First-principles data

Compound  Symmetry  System  Functional  Result
indium antimonide  No. 63  biaxial ε∥ = +3.6%, (010) plane  hybrid DFT (HSE06)  density of electronic states g(E) within roughly 0.4 eV on either side of the Fermi level 0.349 states/eV per atom; E_strained − E_unstrained 13.16 meV per atom; mean in-plane stress (negative in compression) 1.991 GPa
Mg₂Ca₃SrSe₆  No. 5  -  hybrid DFT (HSE06)  calculated band gap 3.3 eV